According to DFT-PBEsol, Mn<sub>2</sub>NbZrGe<sub>2</sub> in P4mm (lattice fixed to that of ZrNbV<sub>2</sub>Ge<sub>2</sub>) has a D(E) averaged from about 0.2 eV below to about 0.2 eV above E<sub>F</sub> of 0.634 states/eV per atom, an electron spin polarization in an energy window around E<sub>F</sub> of 7.62 % and a maximum spin magnetic moment on a single atom of 2.192 μB.